Computed values

formula; space group; functional; result
Zr₅Ga₂Si₂; Cmce; r2SCAN meta-GGA; "average volume of zirconium atoms by Bader partitioning 15.9 Å^3; average volume of gallium atoms by Bader partitioning 25.1 Å^3; average volume of silicon atoms by Bader partitioning 22.1 Å^3"
YSc2Mg; P4/mmm; r2SCAN meta-GGA; "average volume of yttrium atoms by Bader partitioning 25.2 Å^3; average volume of scandium atoms by Bader partitioning 24.6 Å^3; average volume of magnesium atoms by Bader partitioning 28.8 Å^3"
AgRuO4F; C2/m; r2SCAN meta-GGA; "average volume of silver atoms by Bader partitioning 17.0 Å^3; average volume of ruthenium atoms by Bader partitioning 11.7 Å^3; average volume of oxygen atoms by Bader partitioning 16.3 Å^3; average volume of fluorine atoms by Bader partitioning 17.6 Å^3"
Ru₂RhAl₃; P4/mmm; r2SCAN meta-GGA; "average volume of ruthenium atoms by Bader partitioning 21.7 Å^3; average volume of rhodium atoms by Bader partitioning 21.2 Å^3; average volume of aluminum atoms by Bader partitioning 4.9 Å^3"
BaSnTe₂; P4/mmm; r²SCAN+rVV10; "average volume of barium atoms by Bader partitioning 27.5 Å^3; average volume of tin atoms by Bader partitioning 30.3 Å^3; average volume of tellurium atoms by Bader partitioning 47.1 Å^3"
Sr₆InGe₂; Immm; r2SCAN meta-GGA; "average volume of strontium atoms by Bader partitioning 26.2 Å^3; average volume of indium atoms by Bader partitioning 69.0 Å^3; average volume of germanium atoms by Bader partitioning 45.6 Å^3"
Heusler CuAuZn₂; -; r2SCAN meta-GGA; "average volume of copper atoms by Bader partitioning 12.9 Å^3; average volume of gold atoms by Bader partitioning 20.2 Å^3; average volume of zinc atoms by Bader partitioning 11.7 Å^3"
Sc₂Mg₂AgAu₂Zn; P4̄m2; r2SCAN meta-GGA; "average volume of scandium atoms by Bader partitioning 11.3 Å^3; average volume of magnesium atoms by Bader partitioning 6.0 Å^3; average volume of silver atoms by Bader partitioning 25.2 Å^3; average volume of gold atoms by Bader partitioning 31.6 Å^3; average volume of zinc atoms by Bader partitioning 22.6 Å^3"
Ba₂Sm₂Fe₄O₁₁; Cmmm; r²SCAN+U; "average volume of barium atoms by Bader partitioning 21.3 Å^3; average volume of samarium atoms by Bader partitioning 14.9 Å^3; average volume of iron atoms by Bader partitioning 7.9 Å^3; average volume of oxygen atoms by Bader partitioning 12.4 Å^3"
SrCuNb₂O₆F; I4̄m2; r2SCAN meta-GGA; "average volume of strontium atoms by Bader partitioning 15.2 Å^3; average volume of copper atoms by Bader partitioning 13.8 Å^3; average volume of niobium atoms by Bader partitioning 9.7 Å^3; average volume of oxygen atoms by Bader partitioning 14.3 Å^3; average volume of fluorine atoms by Bader partitioning 11.3 Å^3"
Ba₆Bi₂SbAt₃; C2/m; r²SCAN+rVV10; "average volume of barium atoms by Bader partitioning 32.0 Å^3; average volume of bismuth atoms by Bader partitioning 62.7 Å^3; average volume of antimony atoms by Bader partitioning 60.6 Å^3; average volume of astatine atoms by Bader partitioning 62.9 Å^3"
La₆RhZn; I4/mmm; r2SCAN meta-GGA; "average volume of lanthanum atoms by Bader partitioning 32.1 Å^3; average volume of rhodium atoms by Bader partitioning 31.7 Å^3; average volume of zinc atoms by Bader partitioning 26.0 Å^3"
Mg₄In₃Bi₄; Immm; r²SCAN+rVV10; "average volume of magnesium atoms by Bader partitioning 8.5 Å^3; average volume of indium atoms by Bader partitioning 30.5 Å^3; average volume of bismuth atoms by Bader partitioning 45.4 Å^3"
Pd₇InGe₂; I4/mmm; r2SCAN meta-GGA; "average volume of palladium atoms by Bader partitioning 17.3 Å^3; average volume of indium atoms by Bader partitioning 15.0 Å^3; average volume of germanium atoms by Bader partitioning 12.8 Å^3"
Mg₅AgAu₃; P6₃/mcm; r2SCAN meta-GGA; "average volume of magnesium atoms by Bader partitioning 6.2 Å^3; average volume of silver atoms by Bader partitioning 22.8 Å^3; average volume of gold atoms by Bader partitioning 36.7 Å^3"
Ba₂As₂Se₅; P2₁; r²SCAN+rVV10; "average volume of barium atoms by Bader partitioning 27.2 Å^3; average volume of arsenic atoms by Bader partitioning 20.0 Å^3; average volume of selenium atoms by Bader partitioning 33.6 Å^3"
Y₂FeB; R3m; r²SCAN+rVV10; "average volume of yttrium atoms by Bader partitioning 23.9 Å^3; average volume of iron atoms by Bader partitioning 18.8 Å^3; average volume of boron atoms by Bader partitioning 14.6 Å^3"
Tb₃Ni₆Al₂; Im3̄m; r2SCAN meta-GGA; "average volume of terbium atoms by Bader partitioning 18.4 Å^3; average volume of nickel atoms by Bader partitioning 16.2 Å^3; average volume of aluminum atoms by Bader partitioning 11.1 Å^3"
BaAl2; P6/mmm; r2SCAN meta-GGA; "average volume of barium atoms by Bader partitioning 31.0 Å^3; average volume of aluminum atoms by Bader partitioning 32.0 Å^3"
Ca3Zn3Ga; C2/m; r2SCAN meta-GGA; "average volume of calcium atoms by Bader partitioning 16.1 Å^3; average volume of zinc atoms by Bader partitioning 30.7 Å^3; average volume of gallium atoms by Bader partitioning 26.5 Å^3"
Sc3Ga4Ge2; P-62m; r2SCAN meta-GGA; "average volume of scandium atoms by Bader partitioning 12.0 Å^3; average volume of gallium atoms by Bader partitioning 18.7 Å^3; average volume of germanium atoms by Bader partitioning 24.8 Å^3"
AgZnCl₃; C2/c; r²SCAN+rVV10; "average volume of silver atoms by Bader partitioning 19.3 Å^3; average volume of zinc atoms by Bader partitioning 12.7 Å^3; average volume of chlorine atoms by Bader partitioning 28.2 Å^3"
Tl2Pb3CeSe6; C2/m; r²SCAN+rVV10; "average volume of thallium atoms by Bader partitioning 29.2 Å^3; average volume of lead atoms by Bader partitioning 26.8 Å^3; average volume of cerium atoms by Bader partitioning 20.2 Å^3; average volume of selenium atoms by Bader partitioning 32.8 Å^3"
HfTaCo; Ima2; r2SCAN meta-GGA; "average volume of hafnium atoms by Bader partitioning 14.8 Å^3; average volume of tantalum atoms by Bader partitioning 18.4 Å^3; average volume of cobalt atoms by Bader partitioning 15.8 Å^3"